Q: What does PBEsol ΔSCF on HSE06 geometries give for an Al atom (bonded to 4 O at 1.73 to 1.80 Å; 3.4 Å from the defect's centre; 2.3 Å into the amorphous Al2O3 from the interface) at an O vacancy (charge +2; 1.2 Å into the amorphous Al2O3 from the interface) in a stack of all-amorphous Al₂O₃-on-InGa₃Zn₂O₈ stack (remark: atoms' shifts narrowly missed their lab check; one small model of the interface; includes a wider rearrangement of the stack; atoms move off their sites; the frozen core made Al's shifts 12% off in test molecules)?
A: The core-level Al 2p binding-energy shift (relative to the mean line inside the amorphous Al2O3 without the defect) is 0.17 eV, the initial-state part of the Al 2p shift (relative to the mean line inside the amorphous Al2O3 without the defect) is 0.20 eV and the final-state (screening) part of the Al 2p shift (relative to the mean line inside the amorphous Al2O3 without the defect) is -0.03 eV.

Task: estimate the r²SCAN ΔSCF result for an Al atom (bonded to 1 O at 1.90 Å and 5 Ti at 2.76 to 3.14 Å; 2.7 Å from the defect's centre; in the electrode's outer plane) at a Ti vacancy (in the electrode's outer plane) in a stack of monoclinic HfO2(001) between Ti3AlC(001) electrodes (remark: atoms' shifts narrowly missed their lab check; one small model of the interface; atoms move off their sites; the stack's own moments are left out; the frozen core made Al's shifts 12% off in test molecules).
Answer: core-level Al 2p binding-energy shift (relative to the same atom without the defect) 0.75 eV

Q: What does r²SCAN ΔSCF on HSE06 geometries give for an Al atom (bonded to 1 H at 1.64 Å and 3 O at 1.74 to 1.78 Å; bonded to the added H; 0.2 Å into the amorphous Al2O3 from the interface) at an O vacancy with added H (charge -1; 0.3 Å into the amorphous HfO2 from the interface) in a stack of all-amorphous HfO₂-on-Al₂O₃ stack (remark: atoms' shifts narrowly missed their lab check; one small model of the interface; includes a wider rearrangement of the stack; the frozen core made Al's shifts 12% off in test molecules)?
A: The core-level Al 2p binding-energy shift (relative to the same atom without the defect) is 0.04 eV.

Q: What does PBEsol ΔSCF on HSE06 geometries give for an Al atom (bonded to 4 N at 1.79 to 1.90 Å; 1.8 Å from the defect's centre; 1.5 Å into the Al0.25Ga0.75N from the interface at the N face (000-1) of Al0.25Ga0.75N) at an N dangling bond (backed by two Ga and one Al) (charge -1; 1.0 Å into the Al0.25Ga0.75N from the interface at the N face (000-1) of Al0.25Ga0.75N) in a stack of SiO₂/Al₀.₂₅Ga₀.₇₅N stack with interfaces on the polar Al₀.₂₅Ga₀.₇₅N faces (remark: atoms' shifts narrowly missed their lab check; one small model of the interface; the frozen core made Al's shifts 12% off in test molecules)?
A: The core-level Al 2p binding-energy shift (relative to the mean line inside the Al0.25Ga0.75N without the defect) is -1.16 eV, the initial-state part of the Al 2p shift (relative to the mean line inside the Al0.25Ga0.75N without the defect) is -1.29 eV and the final-state (screening) part of the Al 2p shift (relative to the mean line inside the Al0.25Ga0.75N without the defect) is 0.13 eV.

Task: estimate the PBEsol ΔSCF on HSE06 geometries result for an Al atom (bonded to 4 O at 1.75 to 1.83 Å; 2.4 Å from the defect's centre; 2.3 Å into the amorphous Al2O3 from the interface) at an O vacancy with added 2 H (charge +2; 0.6 Å into the amorphous Al2O3 from the interface) in a stack of amorphous Al2O3 on β-Ga2O3(-201) (remark: atoms' shifts narrowly missed their lab check; one small model of the interface; the glass has partly ordered; atoms move off their sites; the frozen core made Al's shifts 12% off in test molecules).
Answer: core-level Al 2p binding-energy shift (relative to the same atom without the defect) 1.20 eV, initial-state part of the Al 2p shift (relative to the same atom without the defect) 1.21 eV and final-state (screening) part of the Al 2p shift (relative to the same atom without the defect) -0.01 eV

Q: What does r²SCAN ΔSCF give for a complex of a nitrogen substitutional on oxygen and a zirconium substitutional on aluminum in sapphire (aluminium oxide) (charge 0, atom: Al with 1 N at 1.84 Å and 5 O at 1.86 to 2.01 Å, 1.8 Å from the defect) (remark: such values missed their lab check, which had only other elements)?
A: The core-level Al 2p binding-energy shift (relative to the perfect crystal) is -0.56 eV, the initial-state part of the Al 2p shift (relative to the perfect crystal) is -0.41 eV and the final-state (screening) part of the Al 2p shift (relative to the perfect crystal) is -0.15 eV.

Task: estimate the HSE06 ΔSCF on r²SCAN geometries result for a complex of a zirconium substitutional on aluminum and a nitrogen self-interstitial in w-aluminum nitride (charge 0, atom: Al with 5 N at 1.90 to 1.93 Å, 1.9 Å from the defect) (remark: such values missed their lab check, which had only other elements).
Answer: core-level Al 2p binding-energy shift (relative to the perfect crystal) -0.18 eV

Q: What does r²SCAN ΔSCF give for a complex of a nitrogen substitutional on oxygen and interstitial hydrogen in rhombohedral lanthanum aluminum oxide (charge 0, atom: Al with 5 O at 1.88 to 1.93 Å and 1 N at 1.96 Å, 2.0 Å from the defect) (remark: such values missed their lab check, which had only other elements)?
A: The core-level Al 2p binding-energy shift (relative to the perfect crystal) is -0.20 eV, the initial-state part of the Al 2p shift (relative to the perfect crystal) is -0.12 eV and the final-state (screening) part of the Al 2p shift (relative to the perfect crystal) is -0.08 eV.

Q: What does HSE06 ΔSCF give for an Al atom (bonded to 3 O at 1.80 Å; 1.8 Å from the defect's centre; 2.2 Å into the amorphous Al2O3 from the interface) at an O vacancy (charge +1; spin moment 1 μB; 2.6 Å into the amorphous Al2O3 from the interface) in a stack of all-amorphous Al₂O₃-on-SiO₂ stack (remark: atoms' shifts narrowly missed their lab check; one small model of the interface; the mean of any spin-split line; the frozen core made Al's shifts 12% off in test molecules; not converged with the cell's size)?
A: The core-level Al 2p binding-energy shift (relative to the same atom without the defect) is 0.14 eV.

Task: estimate the PBEsol ΔSCF on HSE06 geometries result for an Al atom (bonded to 4 O at 1.73 to 1.82 Å; 3.0 Å from the defect's centre; 5.4 Å into the amorphous Al2O3 from the interface) at In on Al's site (charge 0; 5.1 Å into the amorphous Al2O3 from the interface) in a stack of all-amorphous Al₂O₃-on-InGaZnO₄ stack (remark: atoms' shifts narrowly missed their lab check; one small model of the interface; the frozen core made Al's shifts 12% off in test molecules).
Answer: core-level Al 2p binding-energy shift (relative to the mean line inside the amorphous Al2O3 without the defect) 0.00 eV, initial-state part of the Al 2p shift (relative to the mean line inside the amorphous Al2O3 without the defect) -0.04 eV and final-state (screening) part of the Al 2p shift (relative to the mean line inside the amorphous Al2O3 without the defect) 0.04 eV

Q: What does PBEsol ΔSCF on r²SCAN geometries give for a complex of an aluminum substitutional on yttrium and a germanium substitutional on yttrium in cubic yttrium(III) oxide (charge +1, on the Y site with 6 O at 2.28 Å and the Y site with 6 O at 2.25 to 2.33 Å, atom: Al with 5 O at 1.84 to 2.05 Å, part of the defect) (remark: such values missed their lab check, which had only other elements)?
A: The core-level Al 2p binding-energy shift (relative to Al on Y's site at charge 0) is 0.19 eV.